First-principles data

When GaInLa2Te5 (Cmc2_1, orthorhombic) is calculated with r2SCAN+rVV10, the plasma frequency ωp is 0.74 eV, the Fermi-surface rms average of vF is 2.30 ×10⁵ m/s, the λ × ρ0 is 219 ×10⁻¹⁶ Ω m², the ħω_p,min is 0.61 eV, the maximum plasma frequency is 0.82 eV and the ρλ product along the best axis is 199 ×10⁻¹⁶ Ω m².
When CrNbRuZn (F-43m, cubic) is calculated with DFT-r2SCAN, the plasma frequency ωp is 0.85 eV, the Fermi-surface rms average of vF is 2.84 ×10⁵ m/s, the λ × ρ0 is 220 ×10⁻¹⁶ Ω m² and the degree of transport spin polarisation is 42 %.
When Y2Au4Zn (C2/m) is calculated with DFT-r2SCAN, the plasma frequency ωp is 4.06 eV, the Fermi-surface rms average of vF is 5.62 ×10⁵ m/s, the λ × ρ0 is 18.0 ×10⁻¹⁶ Ω m², the ħω_p,min is 3.09 eV, the maximum plasma frequency is 4.93 eV and the ρλ product along the best axis is 12.9 ×10⁻¹⁶ Ω m².
When Al3CuY4 (P4/mmm, tetragonal) is calculated with DFT-r2SCAN, the plasma frequency ωp is 3.08 eV, the Fermi-surface rms average of vF is 3.78 ×10⁵ m/s, the λ × ρ0 is 23.1 ×10⁻¹⁶ Ω m², the ħω_p,min is 2.96 eV, the maximum plasma frequency is 3.14 eV and the ρλ product along the best axis is 22.5 ×10⁻¹⁶ Ω m².